First-principles data

thermal ALD of Rh on Rh(111) from Rh(acac)(cod), then chd, doses: 10 Pa for 2 s then 100 Pa for 10 s, with 5 s purges, acac: acetylacetonate, chd: 1,3-cyclohexadiene, cod: 1,5-cyclooctadiene by a mean-field microkinetic model on optB88-vdW//rev-vdW-DF2 (worse than guessing on published processes) (remark: this model missed its lab check; the model has no sink for the precursor's carbon, so any that stays limits growth; no growth of Rh, with solid C favoured; that may be false, as this functional puts deposition too far uphill) → net Rh GPC at 200 °C 0.00 atoms/nm², net Rh GPC at 300 °C 0.00 atoms/nm², net Rh GPC at 400 °C 0.00 atoms/nm²